DFT results

Q: What does r2SCAN+rVV10 give for a C atom (bonded to 2 H, O and C; one of 4 alike) of intact adsorbed Si(OEt)4 on bare MgO(100) (coverage 0.71 per nm²)?
A: The smallest bond length d(C–H) is 1.09 angstrom, the longest C-H bond distance is 1.10 angstrom, the length of the C–O bond is 1.43 angstrom, the length of the C–C bond is 1.51 angstrom and the vertical offset Δz from the highest non-H atom of the pre-adsorption surface is 3.0 angstrom.

Q: What does PBEsol ΔSCF on HSE06 geometries give for a Si atom (bonded to 4 O at 1.58 to 1.81 Å; 3.9 Å from the defect's centre; 3.0 Å into the amorphous SiO2 from the interface) at an O vacancy (charge +1; spin moment 1 μB; 4.6 Å into the amorphous SiO2 from the interface) in a stack of SiO2/4H-SiC(1-100) interface (remark: atoms' shifts narrowly missed their lab check; one small model of the interface; atoms move off their sites; the frozen core made Si's shifts 12% too large in test molecules; not converged with the cell's size)?
A: The initial-state contribution to the Si 2p core-level shift relative to the same atom without the defect is 0.94 eV.

Q: What does harmonic transition-state theory on RPBE//rev-vdW-DF2 give for dissociation of adsorbed Si3H8 into adsorbed SiH3SiH2 and SiH3 on the Si-terminated (112) surface of tetragonal WSi2 carrying 9.6 CO per nm² (cell cross-section 1.24 nm^2) (remark: the layer has a lower arrangement that the search missed; the surface itself rearranges; counts from the reactant's rearranged layer; the search may have missed a lower arrangement of the layer; may include a further rebuilding of the surface; the layer is metastable; a lower path may have been missed; no saddle, and the path may rise further)?
A: The common logarithm of the reaction probability per surface collision from the gas phase at 300 °C, layer blocking not included is -32.3.

Task: estimate the DD-PBE0 on HSE06 geometries result for a complex of O-site C and Hf-site Ca in monoclinic hafnium(IV) oxide in P2_1/c (charge -1, spin 1/2, on the O site with 3 Hf at a mean 2.08 Å, about C1 symmetry, nucleus: O with 3 Hf at 2.04 to 2.14 Å, 2.72 Å from the atom with the most spin).
Answer: isotropic hyperfine parameter a for ¹⁷O -9.47 MHz, anisotropic part b of the ¹⁷O hyperfine interaction (A∥ = a_iso + 2b) -4.18 MHz and net unpaired spin inside the atomic Voronoi polyhedron 0.032 electrons

Q: What does HISS give for La on Si's site near the interface of Si4O5N2 on Si(001) (1.5 Å into the amorphous Si4O5N2 from interface 2, at a site bonded to 1 N + 3 O) (remark: one site in one model; one charge is only metastable; the same calculation in HSE06 missed its lab check)?
A: The energy of the +1/0 charge transition level above the valence-band maximum of silicon is -0.21 eV.

Task: estimate the r2SCAN on HSE06 geometries result for K on Ga's site in beta-Ga2O3 in C2/m (charge +1, spin 3/2, on the Ga site with 4 O at a mean 1.84 Å, about C1 symmetry, nucleus: K with 6 O at 2.22 to 3.22 Å, part of the defect, 2.22 Å from the atom with the most spin) (remark: a lower, rearranged state exists; the isotropic part lacks core polarization).
Answer: ³⁹K isotropic hyperfine coupling constant A_iso 8.67 MHz and b for ³⁹K (A∥ = a + 2b) 2.05 MHz

Task: estimate the RPBE on r2SCAN geometries result for the recoil ejection of Al(NH2) from the surface of NH2,H-passivated AlN(10-10) (1 NH2 per outermost Al, 1 H per outermost N) (0.93 nm² cell, 0 K, initial velocity along the outward normal given to the whole Al(NH2) unit, which is anchored by 3 Al-N bonds and whose Al sits 2.49 Å below the top atom) (remark: not checked against measurements).
Answer: energy cost of removing a neutral Al(NH2) group with both fragment and surface held rigid 8.10 eV

Q: What does PBEsol ΔSCF on r2SCAN+rVV10 geometries give for a surface Zr atom (bonded to 4 O, and to 2 O of the adsorbate; 0.8 Å below the adsorbate-free surface's top heavy atom) beside reacted acetylacetone (enol) (split into C5H7O2 (on Zr) and H (on O)) on bare monoclinic ZrO2(001) (coverage 0.93 per nm²) (remark: its lab check passed, but had no case like this; the surface is metastable, as it has a lower form; its calibration, in a metal, may not carry over; other products may be lower; less sure for a transition metal in a compound)?
A: The Zr 3d5/2 binding energy (referenced to the vacuum level of the adsorbate-free surface, calibrated to one measured line) is 186.88 eV.

Q: What does LAK on r2SCAN geometries give for BAs (F-43m) with a substitutional selenium concentration of 1.1×10²¹ cm⁻³ (3.12% of the arsenic sublattice) (non-SOC calculation, ordered array of neutral impurities, host at its undoped r2SCAN lattice constants) (remark: the same calculation in HSE06 missed its lab check)?
A: The calculated bandgap shift of the undoped host with the same number of added electrons and a uniform compensating background is -0.009 eV, the optical effective mass for the same electron doping modelled by a uniform neutralising background instead of dopants is 0.377 m_0 and the Drude plasma frequency of the pristine host with the same electron concentration and a uniform compensating background is 2.04 eV.

Task: estimate the r2SCAN+rVV10 result for the reaction O-H* + VCl4 → O-VCl3* + HCl (first ligand exchange) on silanol-terminated SiO2(101) in the α-cristobalite structure, αOH = 4.9 OH/nm² (single silanols only) (periodic surface cell, 1.63 nm²).
Answer: ZPE correction to the activation barrier, relative to the adsorbed state -0.11 eV, ΔZPE of the transition state relative to the separated reactants -0.07 eV, zero-point energy correction to the adsorption energy before reaction 0.04 eV and zero-point correction to ΔE_rxn, from the separated reactants to the separated products -0.12 eV

Q: What does DFT (r2SCAN) give for Co migration by the vacancy mechanism in Ru2Al3 in I4/mmm (on Ru's site, paired with a vacancy of Ru) (remark: this method missed its lab check; an upper bound)?
A: The Q at fixed vacancy concentration is 3.10 eV.

Task: estimate the ωB97X-D3(BJ) result for the transition state of the gas-phase reaction RuCp2 + Si(OH)(OSiH3)3 → RuCp(OH) + Si(OSiH3)3(cyclo[CHCHCHCHCH]) (singlet path, step 1 of 2; second reactant: a molecular model of a lone silanol; surface modeled: silica) (remark: another of the model's groups binds in the highest saddle, which may lie too low).
Answer: scissile Ru–C bond distance 2.14 angstrom, ruthenium-carbon bond order from Mayer analysis for the bond that the reaction breaks 1.45, scissile Si–O bond distance 1.70 angstrom, silicon-oxygen bond order from Mayer analysis for the bond that the reaction breaks 0.96, d(Ru–O) for the bond formed by the reaction 2.16 angstrom and Mayer bond order (MBO) of the Ru–O bond created during the reaction 0.21